formula	symmetry	system	method	remark	result
a shorted capacitor of polar (Pca21) Hf0.5Zr0.5O2 (111) between Ru(0001) electrodes	-	6 cation planes thick, ordered alloy, hcp Ru strained to fit the film, abrupt single-domain model, polarization counted from cubic fluorite, with Hf in place of all the outermost cations at its top interface	LDA on r²SCAN+rVV10 geometries	not checked against measurements; such voltages were far off in lab checks, mostly with the wrong sign	built-in voltage Vbi (top minus bottom electron barrier, D = 0) -0.08 V
H-terminated Ge(111) (one H per surface Ge atom)	-	etch step (*Ge)SiI3 + HCl(g) → *GeH + SiI3Cl(g) (HCl breaking the last Si-Ge back bond), 1.25 nm² cell	r²SCAN+rVV10	-	Si-Cl distance at the transition state (a bond that the reaction forms) 2.95 Å; Ge-H distance at the transition state (a bond that the reaction forms) 1.94 Å; chlorine–hydrogen separation in the transition state for the bond that breaks 1.82 Å; silicon–germanium separation in the transition state for the bond that breaks 3.12 Å; lower bound on the imaginary frequency of the transition state 766 1/cm
amorphous oxide of In and Zn in the atomic ratio 2:1	-	O atom (neighbours Zn at 1.96 Å (which has 4 O), In at 2.16 Å (5 O), In at 2.31 Å (5 O), In at 2.38 Å (6 O); 2.37 Å from the defect) at an O vacancy (charge +2; the missing O was bonded to 4 In; nearest metals In at 2.0 Å, In at 2.1 Å, In at 2.3 Å, In at 2.6 Å and In at 3.4 Å), 1 eV broadening, energy scale calibrated to ZnO's measured peak	r²SCAN with a full core hole	not checked against measurements; a learned potential made the glass	σ_peak (O K-edge absorption, 1st of 3 peaks) 0.93 Mb; O K-edge absorption cross section at the 2nd of 3 peaks 0.63 Mb; peak absorption cross section σ_peak at the oxygen K edge (3rd peak out of 3) 0.38 Mb
a single Mn adatom at a B step (with a triangular microfacet) of Au(111)	-	-	transition-state theory on RPBE with r²SCAN+rVV10's prefactor	the same calculation in r2SCAN+rVV10 missed its lab check on barriers; the adatom is metastable, as it's lower once it enters or rearranges the surface	Γ_hop per path on the terrace at 25 °C 4.3e+10 s⁻¹; Γ_hop per path on the terrace at 100 °C 9.6e+10 s⁻¹
amorphous oxide of In and Zn in the atomic ratio 1:5	-	O atom (bonded to 2 In and 2 Zn; 3.23 Å from the defect) at an O vacancy holding one H (charge +1; as H on metal; the missing O was bonded to 1 In and 3 Zn; nearest metals Zn at 2.1 Å, Zn at 2.2 Å, Zn at 2.4 Å, In at 2.4 Å and Zn at 3.1 Å)	LAK on r²SCAN geometries	such values missed their lab check; a learned potential made the glass; the sign means little, as η is near 1	¹⁷O quadrupole coupling C_Q (eQV_zz/h) 4.11 MHz
amorphous oxide of In and Ga in the atomic ratio 1:5	-	In atom (neighbours O at 2.09, 2.10, 2.11 and 2.54 Å; nearest metal Ga at 3.17 Å; 1.84 Å from the defect) with the most spin in its sphere at an O vacancy with one H 3.9 Å away (charge 0; as H on metal; the missing O was bonded to 1 In and 2 Ga; the metals nearest to the vacant site are Ga at 1.8 Å, In at 1.8 Å, Ga at 2.3 Å, In at 3.3 Å and Ga at 3.5 Å)	HSE06 on r²SCAN geometries	a learned potential made the glass; this form is never the stable one in HSE06	s-like net spin within the atom's PAW radius 0.102 electrons; p spin population ρp inside the atom's PAW sphere 0.069 electrons; net spin of d character in the atom's projector augmented-wave sphere 0.006 electrons
the reaction AlH(CH3)2* → AlH(CH3)* + CH3* on Al-terminated Al3Ta(110) precovered with 17.2 Al per nm²	-	1.4 nm² cell	harmonic transition-state theory on optB88-vdW//rev-vdW-DF2	the same calculation in rev-vdW-DF2 missed its lab check on clean surfaces' barriers; the barrier may be too high, as the path starts above the reactants' lowest state	log10 k_fwd (s⁻¹) at 200 °C 7.2; log10 k_fwd (s⁻¹) at 300 °C 8.0; log10 k_fwd (s⁻¹) at 400 °C 8.6; base-10 logarithm of the reactive sticking coefficient at 300 °C 0.0
clean (10-10)-oriented AlN surface	-	C atom (in C6H14N; bonded to 3 H and C; C-C 1.54 Å; one of 2 alike) of the adsorbed product of the step SiH3(NiPr2) → SiH3* + NiPr2*, coverage 1.08 per nm²	r²SCAN+rVV10	the product may have lower forms	shortest C-H bond distance 1.08 Å; maximum C–H bond length 1.09 Å; height along the surface normal, measured from the adsorbate-free slab's topmost heavy atom 4.2 Å
hexagonal GaN	-	(Vac_N–Ca_Ga) defect complex, charge 0	r2SCAN	such values missed their lab check	mean N 1s BE shift vs. defect-free bulk in the initial-state approximation (2 atoms 2.7 Å from the defect centre, lower-valued of 2 groups at this distance) -1.01 eV; N 1s BE(defective) − BE(pristine), initial state only, single atom, higher-valued of 2 kinds of site at 2.7 Å from the defect centre -0.93 eV; initial-state N 1s core-level shift ΔEB with respect to the perfect crystal for the atom at 2.9 Å from the defect centre 0.40 eV; average change in nitrogen 1s binding energy from its perfect-crystal value for 4 atoms 3.3 Å from the defect center (initial-state approximation) 0.25 eV; average change in nitrogen 1s binding energy from its perfect-crystal value for 2 atoms 3.7 Å from the defect center (initial-state approximation) 0.23 eV
theta-Al2O3	-	diffusion of interstitial La, path: the lowest for long-range travel along one line, charge +3	r2SCAN	a rival form or path lies close; not checked against measurements	migration volume ΔVm = ∂Em/∂P 7.1 Å^3; ∂Em/∂ε_biax in the (001) plane, tensile strain positive -115 meV/%; strain sensitivity of the diffusion (migration) barrier, ∂Em/∂ε, uniaxial stress along [100], tension positive -184 meV/%
subsurface O (interstitial) at stepped Rh(211)	-	the most weakly bound atom of an adsorbed layer of 5.6 O atoms/nm² (4 per cell), with the others left on the surface, most stable site up to 2.15 Å deep	r²SCAN+rVV10 on rescaled rev-vdW-DF2 geometries	the same calculation in rev-vdW-DF2 missed its lab check on pure metals; the slab may have a lower magnetic state	energy difference ΔE with respect to O at the surface adsorption site 1.98 eV
HCl-covered Si(111):H (one H atop each top-layer Si atom, 1.7 adsorbed HCl per nm²)	-	reaction HCl(g) → HCl(surface, split or whole), 1.15 nm² cell	rev-vdW-DF2//r²SCAN+rVV10	r2SCAN+rVV10 missed its lab check on metals; a rebuilt layer, which a real surface needn't reach	coverage-averaged reaction energy, 0 → this coverage -0.44 eV; mean differential reaction energy over the coverage step from 0.9 per nm² to this coverage -0.57 eV
B4 ZnO	-	(N_O–Ga_Zn) defect complex, charge +1, spin 1/2, about Cs symmetry, nucleus: O with 4 Zn at 1.94 to 2.03 Å, 3.16 Å from the atom with the most spin	HSE06	-	¹⁷O principal hyperfine coupling constant (smallest in magnitude) -0.66 MHz; ¹⁷O principal hyperfine coupling constant (middle by magnitude) -0.70 MHz; ¹⁷O principal hyperfine coupling constant (largest in magnitude) -27.6 MHz; A_iso^core(¹⁷O) 7.68 MHz
isolated Fe atom adsorbed on the basal plane of single-layer 1T-PtSe2	-	-	HSE06//r²SCAN+rVV10	the same calculation in r2SCAN+rVV10 missed its lab check on barriers; the program warned about an electronic state; may depend on the cell and k-mesh	activation energy for adatom hopping along the easiest direction 0.327 eV
the gas-phase dissociative ionization e⁻ + ZrH(NHMe)3 → Zr(NHMe)3 + H⁺ + 2 e⁻	-	-	CCSD(T)//ωB97X-D3(BJ)	not checked against measurements	thermochemical threshold at 0 K 16.78 eV
monoclinic HfO2	P21/c	Si on Hf's site next to Si on Hf's site, net spin 0 μB at charge -2 and 1 μB at charge -3, in a metastable form at charge -2	r2SCAN	a lower electronic state was found; one charge is never the lowest (negative U); the pair isn't bound at some charges; one charge would lose its carrier to a band; such energies were too low in their lab check	vertical defect-to-conduction-band transition energy, initial charge -3 1.78 eV
thermal ALD of Ru on Ru(0001) using RuH2(PF3)4 and H2O	-	doses: 10 Pa for 2 s then 100 Pa for 10 s, with 5 s purges	a mean-field microkinetic model on rev-vdW-DF2 (worse than guessing on published processes)	this model missed its lab check; unlimited, CVD-like growth from an endless supply of gas, with solid RuO2 favoured	net growth per cycle (GPC) of Ru at 200 °C 0.29 atoms/nm²; net growth per cycle (GPC) of Ru at 300 °C 0.42 atoms/nm²; net growth per cycle (GPC) of Ru at 400 °C 0.80 atoms/nm²
β-Si3N4(0001) facet functionalized with F at 6.0/nm² and NH at 6.0/nm²	-	ligand transfer F* + Hhfac → hfac* + HF, which hands hfac to a top Si atom (originally bonded to 3 N and 1 F), 1.50 nm² cell	r²SCAN+rVV10	not checked against measurements	adsorption energy E_ads prior to reaction, with negative values for exothermic adsorption -0.63 eV; final-state energy before desorption, relative to the separated reactants 0.35 eV; reaction energy from the separated reactants to the separated products, in the surface's lowest form found 0.62 eV
a Ga vacancy near the interface of pseudomorphic Al0.5Ga0.5N on GaN(0001)	-	1.6 Å into the GaN from interface 2, the N face, (000-1), of GaN against Al0.5Ga0.5N, at a site bonded to 4 N	HSE06	one site in one model; a metastable level; a broken-symmetry spin state; this method missed its lab check	vertical trap level above EV of GaN, charge state +1 → 0 1.07 eV; reorganization energy in the final charge state, q = +1 → 0 0.38 eV; vertical trap level above EV of GaN, charge state 0 → +1 0.22 eV; reorganization energy in the final charge state, q = 0 → +1 0.48 eV; configuration-coordinate difference ΔQ between the +1 and 0 charge states 1.8 amu^½ Å
a single Au adatom on Ni(111) under 1.5% of biaxial compression	-	-	RPBE	the same calculation in r2SCAN+rVV10 missed its lab check on metal adatoms	adsorption energy relative to the free atom (negative = bound) -2.511 eV
one Br atom filling a single Ru vacancy 4.2 Å beneath the Al/Ru-terminated (110) facet of RuAl	-	-	rev-vdW-DF2	-	h_Br above the clean-surface top atomic plane -3.81 Å; off-site displacement of Br 0.47 Å; Br–Al nearest-neighbour distance 2.55 Å; Br–Ru nearest-neighbour distance 2.66 Å; Bader effective charge of Br -0.75 e; largest host-lattice atomic displacement u_max 0.43 Å
bare m-ZrO2(-111) surface	-	ordered monolayer of the carboxylic acid C12H22O2 (R-COOH → RCOO* + H*, R = undec-10-enyl, H* on a surface anion), 2.25 molecules per nm², 1 per cell	optB88-vdW on rev-vdW-DF2 geometries	not checked against measurements	SAM formation energy per molecule vs the unfunctionalized surface and gas-phase precursor (negative if exothermic) -3.53 eV
amorphous oxide of Ga and Zn in the atomic ratio 1:2	-	Zn atom (bonded to 4 O at 1.90 to 2.04 Å), defect-free, quenched sample 4	LAK on r²SCAN geometries	such values missed their lab check; a learned potential made the glass; the sign means little, as η is near 1	⁶⁷Zn C_Q 24.5 MHz
an O vacancy with added N near the interface of amorphous Al2O3 on β-Ga2O3(-201)	-	0.7 Å into the amorphous Al2O3 from interface 2	HSE06	one site in one model; a metastable level; the defect moves or rebonds away from this site; includes a wider rearrangement of the stack; an unsure charge correction; this method missed its lab check	thermodynamic transition level ε(+4/+3) relative to the β-Ga2O3 VBM 2.27 eV